Simulation summary

[an independent-particle absorption spectrum (r2SCAN, shifted to HSE06's gap)] antimony oxybromide (SbOBr) (P2₁/m, No. 11) (remark: by direct transitions alone, 0.16 eV above the indirect gap): photon energy at α = 1 × 10⁴ cm⁻¹ = 2.89 eV
[r2SCAN+rVV10 with independent particles and r2SCAN+rVV10's gap, where absorption reaches 1 per μm] InGeSe₃ (R-3, No. 148) (remark: by direct transitions alone, 0.64 eV above the indirect gap): photon energy at α = 1 × 10⁴ cm⁻¹ = 1.68 eV
[an independent-particle absorption spectrum (r2SCAN, shifted to HSE06's gap)] Cs2VOCl5 (I4mm) (remark: by direct transitions alone, 0.24 eV above the indirect gap): photon energy at α = 1 × 10⁴ cm⁻¹ = 2.31 eV
[an independent-particle absorption spectrum (r2SCAN+D4, shifted to HSE06's gap)] niobium oxide dibromide (NbOBr₂) (Imm2, No. 44) (remark: by direct transitions alone, 0.38 eV above the indirect gap): photon energy at α = 1 × 10⁴ cm⁻¹ = 2.18 eV
[r2SCAN with independent particles and r2SCAN's gap, where absorption reaches 1 per μm] chalcopyrite zinc tin phosphide: photon energy at α = 1 × 10⁴ cm⁻¹ = 1.32 eV
[r2SCAN with independent particles and HSE06's gap, where absorption reaches 1 per μm] TeSeO4 (Ima2) (remark: by direct transitions alone, 0.12 eV above the indirect gap): photon energy at α = 1 × 10⁴ cm⁻¹ = 4.31 eV
[r2SCAN with independent particles and r2SCAN's gap, where absorption reaches 1 per μm] CsLuF₄ (P2₁/c, No. 14), gap: own, wavelength: 589, thickness: 500: photon energy at α = 1 × 10⁴ cm⁻¹ = 6.65 eV
[r2SCAN+rVV10 with independent particles and HSE06's gap, where absorption reaches 1 per μm] AgI₃ (C2, No. 5) (remark: by direct transitions alone, 0.06 eV above the indirect gap): photon energy at α = 1 × 10⁴ cm⁻¹ = 1.52 eV
[r2SCAN+rVV10 with independent particles and HSE06's gap, where absorption reaches 1 per μm] K₂AuSb (Cmcm, No. 63) (remark: by direct transitions alone, 0.40 eV above the indirect gap): photon energy at α = 1 × 10⁴ cm⁻¹ = 1.87 eV
[r2SCAN with independent particles and G0W0's gap, where absorption reaches 1 per μm] AgMgF5 (C2/c), gap: G0W0, wavelength: 589, thickness: 500: photon energy at α = 1 × 10⁴ cm⁻¹ = 4.78 eV
[r2SCAN with independent particles and r2SCAN's gap, where absorption reaches 1 per μm] MgNiO₃ (R-3, No. 148), gap: own, wavelength: 589, thickness: 500 (remark: by direct transitions alone, 0.10 eV above the indirect gap): photon energy at α = 1 × 10⁴ cm⁻¹ = 1.73 eV
[PBEsol with independent particles and PBEsol's gap, where absorption reaches 1 per μm] In2TeSe2 (I41md), gap: own, wavelength: 589, thickness: 500: photon energy at α = 1 × 10⁴ cm⁻¹ = 1.36 eV